Computed values

interstitial H near the interface of monoclinic HfO2(001) on amorphous SiO2, 1.6 Å into the amorphous SiO2 from interface 1, bonded to 1 O at charge +1, bonded to 1 Si at charge -1 by TASK (remark: one site in one model; includes a wider rearrangement of the stack; the same calculation in HSE06 missed its lab check) -> E(+1/-1) − E<sub>v</sub>, m-HfO<sub>2</sub> 4.00 eV